Calculated properties

r2SCAN+U gives Rb<sub>2</sub>MnV<sub>2</sub>O<sub>6</sub>Cl<sub>2</sub> (No. 45) a volume per atom of 19.3 Å3/atom.
r2SCAN gives Ho(SO<sub>4</sub>)F (No. 62) a d<sub>NN</sub>(S–O) of 1.45 Å and a d<sub>NN</sub>(Ho–F) of 2.17 Å.
r2SCAN+U shifted to the HSE06 gap gives MnVO<sub>4</sub> (No. 7) a n (λ = 589 nm, E at 20° to c) of 3.23, a refractive index at 589 nm for light polarized along b of 3.55 and a real part of the refractive index at 589 nm with the electric field 24° off the a axis of 4.09.
r2SCAN+rVV10 gives SrTa<sub>3</sub>Se<sub>6</sub> (No. 193) a bulk modulus K of 61 GPa.